DD-r2SCAN predicts that a vacancy of O next to interstitial H in monoclinic HfO2 (space group P21/c) (on the O site with 3 Hf neighbours at a mean 2.08 Å, net spin 0 μB at charge +3 and 1 μB at charge +2) (remark: one charge is never the lowest (negative U); the pair isn't bound at some charges; the host also self-traps holes; such values missed their lab check) has an emission width at 0 K (hole capture at charge +2) of 0.52 eV.